Simulation summary

formula; space group; system; functional; remark; result
MgCdS₂; P4̄m2, tetragonal; -; r²SCAN+D4; -; cell volume per atom 23.7 Å³ per atom
Ta₂Pd₅RuSi₄; I4/mmm, tetragonal; -; r2SCAN meta-GGA; -; cell volume per atom 14.3 Å³ per atom
Fe2CoNiPd4P4; I-42m; -; DFT (PBEsol); -; formation energy per atom -0.67 eV/atom
rutile PbO₂; -; -0.75% [100] uniaxial strain; r²SCAN+rVV10; doubtful: the cells may differ in a second way, such as a distortion that only some of them made, so their differences needn't come from the stated change; "E(ε) − E(0) -0.384 meV per atom; uniaxial normal stress (compression negative) -0.029 GPa"
LaRh2PtB; P4/mmm; -; r2SCAN meta-GGA; -; cell volume per atom 15.9 Å³ per atom
NbAgNi₄; F4̄3m, cubic; -; DFT (PBEsol); -; "polycrystalline Poisson's ratio ν (Hill average) 0.298; speed of sound (longitudinal, polycrystalline) 6.045 km/s; speed of sound (shear waves, polycrystal) 3.245 km/s; Debye temperature derived from elastic moduli 467.7 K"
VP; I4₁md, tetragonal; cell parameters taken from WP; BEEF-vdW; -; calculated energy band gap 0.00 eV
Ti4ZnC2S; P-6m2; on the lattice of V4ZnC2S; HSE06 hybrid DFT; -; density of states N(E) averaged over approximately EF ± 0.2 eV 0.309 states/eV per atom
MgSc₂Ni; P4/mmm, tetragonal; -; MACE-MPA-0 (machine-learned potential); -; cell volume per atom 19.8 Å³ per atom
HgZnS2; Pna21; +2% biaxial strain in the (001) plane; optB88-vdW; -; "E(ε) − E(0) 5.916 meV per atom; mean in-plane stress σ∥ (positive = tensile) 1.990 GPa"
Sr₆In₂GaSi₃; C2, monoclinic; -; r²SCAN+SOC; -; density of states N(E) averaged over approximately EF ± 0.4 eV 0.387 states/eV per atom
HfAu2In; P4/mmm; -; SevenNet-l3i5 (machine-learned potential); doubtful: it relaxed to a cell whose proportions differ from the given one's by over 8%; lowest optical phonon frequency at Γ (imaginary shown as negative) 49.94 cm-1